Computed values

* Co in P63/mmc, cleavage through a sheet of interstitial C in the (0001) plane, 4.78 C per nm² or 1 per 4 primitive cells of the plane, neutral cell, cut between atomic planes 1.98 Å apart, with C in the crystal before cleaving: GGA-PBEsol Bader charge of C -0.88 e, shortest C-Co distance 1.832 Å, magnetic moment of C 0.07 μB, expansion normal to the sheet 0.21 Å
* bare Ir(111), C atom (in CH3; bonded to 3 H, and to Ir of the surface) of reacted AlHMe2 (split into CH3Al (on Ir), H (on Ir) and CH3 (on Ir)), coverage 0.98 per nm²: r2SCAN on r2SCAN+rVV10 geometries (remark: other products may be lower) Bader charge of C (ground state) -0.15 e, Bader charge of C (with the core hole, counting its charge) -1.10 e, adsorbate's gain of Bader electrons with the core hole (which overstates the charge transfer) 0.69
* pristine (001) facet of C54-type TiSi₂, C atom (bonded to 3 H and N; one of 6 alike) of intact adsorbed HfCp(NMe2)3, surface coverage 0.64 nm⁻²: r2SCAN on r2SCAN+rVV10 geometries (remark: the thin slab distorts; the surface is metastable, as it has a lower form; partly dissociated, with a bond stretched by over 18%; the hole is probably overscreened in this small cell; a charge-transfer final state, so the main line may lie higher) Bader charge of C (with the core hole, counting its charge) -0.77 e, adsorbate's gain of Bader electrons with the core hole (which overstates the charge transfer) 0.63
* Si(100)-(2×1) with two Cl atoms per dimer, one at each end, C atom (in CH3; bonded to 3 H, and to Si of the surface) of reacted AlMe3 (split into C2H6AlCl (with Cl from the slab, with no bond to the surface) and CH3 (on Si)), surface coverage 0.85 nm⁻²: r2SCAN on r2SCAN+rVV10 geometries (remark: other products may be lower) Bader charge of C (ground state) -0.79 e, Bader charge of C (with the core hole, counting its charge) -1.47 e, adsorbate's gain of Bader electrons with the core hole (which overstates the charge transfer) 0.31
* hydroxylated α-Al₂O₃(0001) termination with 15.3 μ-OH/nm², C atom (in C9H24HfN3; bonded to 3 H and N; one of 3 alike) of the adsorbed product of the step O-H* + Hf(NEtMe)4 → O-Hf(NEtMe)3* + HNEtMe, surface coverage 0.73 nm⁻²: r2SCAN on r2SCAN+rVV10 geometries (remark: the product may have lower forms) Bader charge of C (ground state) 0.40 e, Bader charge of C (with the core hole, counting its charge) -0.74 e, adsorbate's gain of Bader electrons with the core hole (which overstates the charge transfer) 0.11, range of the initial-state C 1s shifts over the like atoms (highest less lowest) 0.12 eV
* gaseous ethylbenzene (PhEt), C atom (bonded to 3 H and C), isolated gas-phase molecule: r2SCAN on r2SCAN+rVV10 geometries Bader charge of C (ground state) 0.06 e, Bader charge of C (with the core hole, counting its charge) -1.10 e
* clean Ru(0001), C atom (bonded to H, 2 C and Hf; one of 5 alike) of intact adsorbed HfCp(NMe2)3, surface coverage 0.99 nm⁻²: r2SCAN on r2SCAN+rVV10 geometries (remark: the hole is probably overscreened in this small cell; a charge-transfer final state, so the main line may lie higher) Bader charge of C (with the core hole, counting its charge) -1.29 e, adsorbate's gain of Bader electrons with the core hole (which overstates the charge transfer) 0.81
* α-cristobalite SiO2(101) with 4.9 single silanols per nm², C atom (in C8H11O2Si; bonded to H and 2 C; one of 5 alike) of the adsorbed product of the step O-H* + SiPh(OMe)3 → O-SiPh(OMe)2* + MeOH, coverage 0.61 per nm²: r2SCAN on r2SCAN+rVV10 geometries (remark: the product may have lower forms) Bader charge of C (ground state) -0.03 e, Bader charge of C (with the core hole, counting its charge) -1.25 e, adsorbate's gain of Bader electrons with the core hole (which overstates the charge transfer) 0.06, range of the initial-state C 1s shifts over the like atoms (highest less lowest) 0.29 eV
* clean (001) face of HfO₂ in the monoclinic phase, C atom (in C2H5S; bonded to 3 H and C) of reacted EtSH (split into C2H5S (on Hf) and H (on O)), surface coverage 0.95 nm⁻²: r2SCAN on r2SCAN+rVV10 geometries (remark: the surface is metastable, as it has a lower form; other products may be lower) Bader charge of C (ground state) 0.09 e, Bader charge of C (with the core hole, counting its charge) -1.09 e, adsorbate's gain of Bader electrons with the core hole (which overstates the charge transfer) 0.15
* bare TiN(100) surface, C atom (bonded to 2 H, C and Al, and to Ti of the surface) of intact adsorbed AlEt3, surface coverage 0.86 nm⁻²: r2SCAN on r2SCAN+rVV10 geometries (remark: the hole is probably overscreened in this small cell) Bader charge of C (with the core hole, counting its charge) -1.31 e, adsorbate's gain of Bader electrons with the core hole (which overstates the charge transfer) 0.36
* clean W(110), C atom (bonded to H, 2 C and Ru, and to W of the surface) of intact adsorbed RuCp2, surface coverage 0.88 nm⁻²: r2SCAN on r2SCAN+rVV10 geometries (remark: partly dissociated, with a bond stretched by over 18%) Bader charge of C (ground state) -0.35 e, Bader charge of C (with the core hole, counting its charge) -1.23 e, adsorbate's gain of Bader electrons with the core hole (which overstates the charge transfer) 0.82
* bare RuAl(110) surface, C atom (in C5H5Mg; bonded to H, 2 C and Mg; one of 5 alike) of reacted MgCp2 (split into C5H5Mg (on Al and Ru) and C5H5 (on Ru)), surface coverage 1.00 nm⁻²: r2SCAN on r2SCAN+rVV10 geometries (remark: other products may be lower) Bader charge of C (ground state) -0.24 e, range of the initial-state C 1s shifts over the like atoms (highest less lowest) 0.07 eV
* bare NiAl(110), C atom (in a molecule with no bond to the surface; bonded to 3 C and Ru; one of 2 alike) of intact adsorbed Ru(EtCp)2, coverage 1.08 per nm²: r2SCAN on r2SCAN+rVV10 geometries (remark: the hole is probably overscreened in this small cell) Bader charge of C (with the core hole, counting its charge) -1.19 e, adsorbate's gain of Bader electrons with the core hole (which overstates the charge transfer) 0.32
* 4H-SiC, P–F complex (P_Si–Fᵢ), 4H phase, q = 0, Si lattice site with 4 Si–C distances of 1.88–1.89 Å: r2SCAN meta-GGA Bader charge of C (mean over 2 atoms 1.6 Å from the defect's centre) -2.33 e, Bader charge of Si (mean over 2 atoms 2.2 Å from the defect's centre) 2.75 e, Bader charge of C (one atom 2.5 Å from the defect's centre) -2.70 e, Bader charge of Si (one atom 2.5 Å from the defect's centre) 2.71 e, Bader charge of Si (one atom 2.6 Å from the defect's centre) 2.70 e, Bader charge of C (one atom 2.6 Å from the defect's centre) -2.47 e
* bare GaAs(110) surface, C atom (bonded to 2 O and C) of intact adsorbed acetic acid, surface coverage 0.74 nm⁻²: r2SCAN on r2SCAN+rVV10 geometries (remark: less sure, as electrons probably drifted into a level that the hole pulls down) Bader charge of C (with the core hole, counting its charge) 0.39 e, adsorbate's gain of Bader electrons with the core hole (which overstates the charge transfer) 0.67
* amorphous Si₃N₄ bearing 4.3 NH₂ groups and 4.3 NH groups per square nanometer, C atom (in C2H6In; bonded to 3 H and In; one of 2 alike) of reacted InMe3 (split into C2H6In (on N) and CH3 (on Si)), surface coverage 0.86 nm⁻²: r2SCAN on r2SCAN+rVV10 geometries (remark: one small patch, and a learned potential made the glass; the surface is metastable, as it has a lower form; other products may be lower) Bader charge of C (ground state) -0.36 e, Bader charge of C (with the core hole, counting its charge) -1.21 e, adsorbate's gain of Bader electrons with the core hole (which overstates the charge transfer) 0.18, range of the initial-state C 1s shifts over the like atoms (highest less lowest) 0.10 eV
* beta-Ga₂O₃ in C2/m, No. 12, C–H complex (C_O–Hᵢ), charge -1, on the O site with 3 Ga at 1.84 to 1.94 Å, atom: C with 1 H at 1.08 Å and 3 Ga at 1.88 to 1.95 Å, part of the defect: r2SCAN meta-GGA Bader charge of C (ground state) -1.11 e
* bare amorphous InGaZnO₄ substrate, C atom (in C5HF6O2; bonded to O and 2 C; one of 2 alike) of reacted hexafluoroacetylacetone (enol) (split into C5HF6O2 (on In and Zn) and H (on O)), surface coverage 0.86 nm⁻²: r2SCAN on r2SCAN+rVV10 geometries (remark: one small patch, and a learned potential made the glass; other products may be lower; less sure, as electrons probably drifted into a level that the hole pulls down) Bader charge of C (with the core hole, counting its charge) -0.19 e, adsorbate's gain of Bader electrons with the core hole (which overstates the charge transfer) 0.38
* gaseous bis(1-dimethylamino-2-methyl-2-propoxo)germanium (Ge(dmamp)2), C atom (bonded to O and 3 C; C-O 1.41 Å, C-C 1.53 to 1.56 Å), isolated gas-phase molecule: r2SCAN on r2SCAN+rVV10 geometries Bader charge of C (ground state) 0.62 e, Bader charge of C (with the core hole, counting its charge) -0.48 e
* bare monoclinic ZrO2(-111), C atom (bonded to 3 H and N; one of 4 alike) of intact adsorbed Hf(NEtMe)4, coverage 0.75 per nm²: r2SCAN on r2SCAN+rVV10 geometries Bader charge of C (ground state) 0.35 e, Bader charge of C (with the core hole, counting its charge) -0.78 e, adsorbate's gain of Bader electrons with the core hole (which overstates the charge transfer) 0.15, range of the initial-state C 1s shifts over the like atoms (highest less lowest) 0.15 eV
* clean Cu(111), C atom (bonded to H, O and C) of intact adsorbed benzaldehyde, surface coverage 1.14 nm⁻²: r2SCAN on r2SCAN+rVV10 geometries Bader charge of C (ground state) 0.79 e, Bader charge of C (with the core hole, counting its charge) -0.44 e, adsorbate's gain of Bader electrons with the core hole (which overstates the charge transfer) 0.95
* gaseous (tert-butyl)arsine (AsH2(tBu)), C atom (bonded to 3 C and As), isolated gas-phase molecule: r2SCAN on r2SCAN+rVV10 geometries Bader charge of C (ground state) -0.18 e, Bader charge of C (with the core hole, counting its charge) -1.09 e
* Al₃Sc in Pm-3m, No. 221, migration of the C interstitial, rate-limiting transition state for 3D diffusion, C with 3 Al and 2 Sc neighbors: r2SCAN meta-GGA Bader charge of C -2.68 e, Bader volume of C 17.4 Å³